Simulation summary

Compound; System; Functional; Remark; Result
Ge(100)-(2×1) with one H on each dimer atom and adsorbed Cl2; coverage 0.78 per nm², intact; rev-vdW-DF2//r2SCAN+rVV10; "not checked against measurements; at best metastable, as a reacted form is lower in r2SCAN+rVV10"; electronic adsorption energy ΔE_ads, exothermic negative -0.34 eV
Si(OEt)4 adsorbed on Mo(110), with half a layer of O in threefold hollows (2×1); coverage 0.89 per nm², intact; rev-vdW-DF2; "not checked against measurements; at best metastable, as a reacted form is lower in r2SCAN+rVV10"; electronic adsorption energy ΔE_ads, exothermic negative -1.40 eV
HF adsorbed on the amorphous Al2O3 surface carrying 7.2 OH per square nanometre; coverage 0.90 per nm², intact; HSE06-D3//r2SCAN+rVV10; "not checked against measurements; one small patch, and a learned potential made the glass; the surface is metastable, as it has a lower form; at best metastable, as a reacted form is lower in r2SCAN+rVV10"; electronic adsorption energy ΔE_ads, exothermic negative -0.86 eV
MeOH adsorbed on fluorinated bixbyite In2O3(111), with 3.4 bridging F per nm²; coverage 0.56 per nm², intact; rev-vdW-DF2//r2SCAN+rVV10; not checked against measurements; electronic adsorption energy ΔE_ads, exothermic negative -1.15 eV
atomic Cl adsorbed on AlN(10-10), with one F on each top Al and one H on each top N; coverage 1.08 per nm²; ωB97M-V//r2SCAN+rVV10; not checked against measurements; "electronic adsorption energy ΔE_ads, exothermic negative -0.26 eV; adsorption energy E_ads, with ½ E(Cl2) as the adsorbate reference 0.99 eV"
NH3 adsorbed on fluorinated hexagonal La2O3(0001), with 15.0 F per nm²; coverage 0.83 per nm², intact; RPBE-D3//r2SCAN+rVV10; "not checked against measurements; one of several forms of this termination; the surface is metastable, as it has a lower form"; electronic adsorption energy ΔE_ads, exothermic negative -0.79 eV
SiF2 adsorbed on H-terminated Si(111), with one H on each top Si atom; coverage 0.87 per nm², intact; r2SCAN+rVV10; not checked against measurements; electronic adsorption energy ΔE_ads, exothermic negative -0.29 eV
H2 on Si0.5Ge0.5(100)-(2×1):Cl, one Cl on every dimer atom; coverage 0.82 per nm², intact; r2SCAN+rVV10; "not checked against measurements; one random arrangement of the alloy"; electronic adsorption energy ΔE_ads, exothermic negative -0.04 eV
SiH3(NiPr2)(ads) on surface-fluorinated monoclinic-phase HfO2(-111) with 18.3 F per 100 Å²; coverage 0.76 per nm², intact; RPBE-D3//r2SCAN+rVV10; "not checked against measurements; the surface is metastable, as it has a lower form; a bond of the surface opens"; electronic adsorption energy ΔE_ads, exothermic negative -0.71 eV
CH3C(CH3)NH(ads) on TaSi2(10-12) with Si termination; -; RPBE//rev-vdW-DF2; the same calculation in rev-vdW-DF2 missed its lab check; "adsorbate binding energy (negative = attractive) -0.59 eV; formation energy relative to CH4(g), NH3(g) and H2(g) 2.89 eV"
ZrCl4 on the clean bixbyite Y2O3(111) surface; coverage 0.52 per nm², intact; RPBE-D3//r2SCAN+rVV10; not checked against measurements; electronic adsorption energy ΔE_ads, exothermic negative -3.33 eV
Zr(NMe2)4 adsorbed on TiN(111), with a full layer of NH in the places of the next N; coverage 0.68 per nm², intact; vdW-DF2; "not checked against measurements; an idealized termination"; electronic adsorption energy ΔE_ads, exothermic negative -0.77 eV